Compound, Space group, Method, Average volume per atom [Å3/atom]
tetragonal SnCs2Cl3Br, #107, MACE-MPA-0 (machine-learned potential), 41
rhombohedral Te2As2S, #166, HSE06+D3, 25
monoclinic Sb2STe2, #10, rev-vdW-DF2, 30
InAl4As2Sb3, Cm, HSE06, 28
trigonal CrCdTlCl6, #149, MACE-MPA-0 (machine-learned potential), 30
AlNbC2, R-3m, PET-OMat-S (machine-learned potential), 11
orthorhombic CoZr2Si, #26, r²SCAN+rVV10, 17
SrAs3, C2/m, LDA, 24
orthorhombic Bi2SSe2, #62, PET-OMAD-S (machine-learned potential), 26
Sc4ZnC2Bi, P-6m2, PBEsol, 18
hexagonal Sn3Pd2RhY3, #189, PET-OMat-S (machine-learned potential), 22
tetragonal Cr2MoW3, #123, r²SCAN+rVV10, 14